DFT results

Mo3Zr3Ge2Si (space group #189) was studied in MACE-MPA-0 (machine-learned potential), where its lowest zone-centre optic mode frequency (negative when imaginary) equals 113.0 cm⁻¹. Within GGA-PBEsol, Sn4Cu2Pd (space group #12) is found to have a lowest zone-centre optic mode frequency (negative when imaginary) of 66.24 cm⁻¹. Within GGA-PBEsol, ordered MgS0.25Se0.5Te0.25 (space group #121) is found to have a lowest zone-centre optic mode frequency (negative when imaginary) of 67.67 cm⁻¹. Within PET-OMat-S (machine-learned potential), Ni2La3Ge2 (space group #71) is found to have a lowest zone-centre optic mode frequency (negative when imaginary) of 45.01 cm⁻¹. Within MACE-MPA-0 (machine-learned potential), Pb2SnTi3O9 (space group Cmmm) is found to have a lowest zone-centre optic mode frequency (negative when imaginary) of -182.7 cm⁻¹. Within rev-vdW-DF2, Sr2N (space group R-3m) is found to have a lowest zone-centre optic mode frequency (negative when imaginary) of 95.63 cm⁻¹. GaAl2As3 (space group P3m1) (on the lattice of GaAl2P3) was studied in GGA-PBEsol, where its lowest zone-centre optic mode frequency (negative when imaginary) equals 44.40 cm⁻¹, its average high-frequency dielectric constant equals 9.975 and its directionally averaged long-wavelength refractive index equals 3.158. Within r²SCAN, Hg2CdSTe2 (space group I-4m2) is found to have a lowest zone-centre optic mode frequency (negative when imaginary) of 17.90 cm⁻¹. InNi2U (space group #225) (+3.6% (001) biaxial strain) was studied in SevenNet-l3i5 (machine-learned potential), where its lowest zone-centre optic mode frequency (negative when imaginary) equals -64.51 cm⁻¹. Within PET-MAD-S 1.6+D3(BJ) (machine-learned potential), C14H14N4O6 (space group #2) (+3% strain along the [100] axis, no transverse cell relaxation) is found to have a lowest zone-centre optic mode frequency (negative when imaginary) of 46.77 cm⁻¹. Within PET-OMat-S (machine-learned potential), CoPt5 (space group C2/m) is found to have a lowest zone-centre optic mode frequency (negative when imaginary) of 70.80 cm⁻¹. Within GGA-PBEsol, Pt2Al3 (space group P-3m1) (+2.4% uniaxial strain along [0001], other dimensions held) is found to have a lowest zone-centre optic mode frequency (negative when imaginary) of 104.5 cm⁻¹. IrZnCsCl6 (space group #149) was studied in SevenNet-l3i5+D3(BJ) (machine-learned potential), where its lowest zone-centre optic mode frequency (negative when imaginary) equals 37.43 cm⁻¹. AlPtRu (space group #63) was studied in MACE-MPA-0 (machine-learned potential), where its lowest zone-centre optic mode frequency (negative when imaginary) equals 54.27 cm⁻¹. Ni7PdAl4 (space group Pm) was studied in MACE-MPA-0 (machine-learned potential), where its lowest zone-centre optic mode frequency (negative when imaginary) equals 75.78 cm⁻¹. Within r²SCAN, AlGa2Sb2As (space group #20) is found to have a lowest zone-centre optic mode frequency (negative when imaginary) of 61.15 cm⁻¹.